DFT results

| compound | space group | method | remark | ΔH_mix relative to ZrWSn₂S₈ (C2/m) and ZrWSn₂Se₈ (C2/m) [meV per atom] |
|---|---|---|---|---|
| ZrWSn₂Se₆S₂ | C2/m, no. 12 | r2SCAN | doubtful: the cell and its end members may not have kept one structure | 5.918 |